## In4N3P [Cm], under biaxial strain of +0.8% in the (001) plane
PET-MAD-S 1.6 (machine-learned potential) results
E(ε) − E(0): 1.290 meV per atom
average in-plane stress (tensile positive): 1.424 GPa

## TiFe3Al2 intermetallic [P4/mmm], under biaxial strain of -1.2% in the (001) plane
EAM (force field) results
E(ε) − E(0): 0.351 meV per atom
average in-plane stress (tensile positive): -0.086 GPa

## CuVO3 (copper vanadium oxide) [Im-3], under biaxial strain of +0.8% in the (111) plane
MACE-MPA-0 (machine-learned potential) results
remark: doubtful: the cells may differ in a second way, such as a distortion that only some of them made, so their differences needn't come from the stated change
E(ε) − E(0): -1.502 meV per atom
average in-plane stress (tensile positive): 0.631 GPa

## Ruddlesden-Popper Sr2TiO4 [I4/mmm], +1.5% shear strain between [110] and [001]
PET-OMat-S+D3(BJ) (machine-learned potential) results
E(ε) − E(0): 0.720 meV per atom
shearing stress: 1.105 GPa

## AlGa3As3Sb [R3m], under biaxial strain of -2.4% in the (0001) plane
PET-OMat-S+D3(BJ) (machine-learned potential) results
E(ε) − E(0): 12.37 meV per atom
average in-plane stress (tensile positive): -3.513 GPa

## rutile VO2 [P42/mnm], +3% uniaxial strain along [110]
MACE-MPA-0 (machine-learned potential) results
E(ε) − E(0): 6.802 meV per atom
uniaxial stress σ (positive in tension): 5.720 GPa

## SnTe2 (tin telluride) [Pa-3], under biaxial strain of -1.5% in the (111) plane
PET-OMat-S (machine-learned potential) results
E(ε) − E(0): 1.186 meV per atom
average in-plane stress (tensile positive): -0.354 GPa

## Re2HfS3Se2Te [Cm], under biaxial strain of -1.6% in the (001) plane
rev-vdW-DF2 results
E(ε) − E(0): 6.534 meV per atom
average in-plane stress (tensile positive): -3.204 GPa

## Hf3Ga2 [P4/mbm], +2% biaxial strain in the (001) plane
PET-OMAD-S (machine-learned potential) results
E(ε) − E(0): 7.208 meV per atom
average in-plane stress (tensile positive): 2.350 GPa

## TiZnAl intermetallic [P63/mmc], +2% [1-100] uniaxial strain
HSE06 results
E(ε) − E(0): 3.841 meV per atom
uniaxial stress σ (positive in tension): 3.917 GPa

## CdHgSTe [P3m1], +1.5% biaxial strain in the (11-20) plane, other dimensions held
LDA results
E(ε) − E(0): 4.579 meV per atom
average in-plane stress (tensile positive): 1.642 GPa

## In4BNP4 [R3m], -2.4% uniaxial strain along [0001]
r²SCAN results
E(ε) − E(0): 6.239 meV per atom
uniaxial stress σ (positive in tension): -3.914 GPa

## CsCl-type InPd, under biaxial strain of +1.5% in the (111) plane
PBEsol results
remark: doubtful
E(ε) − E(0): 3.981 meV per atom

## RhSn2 intermetallic [Pnma], strained +5.4% in shear between [001] and [100]
MACE-MPA-0 (machine-learned potential) results
E(ε) − E(0): 6.011 meV per atom
shearing stress: 1.629 GPa

## pyrite-type PbO2 [Pa-3], +1.5% [001] uniaxial strain
r²SCAN results
E(ε) − E(0): 1.188 meV per atom
uniaxial stress σ (positive in tension): 2.119 GPa

## In2Al2BP5 [Cm], -2.4% biaxial strain in the (010) plane
PBEsol results
E(ε) − E(0): 13.38 meV per atom
average in-plane stress (tensile positive): -4.408 GPa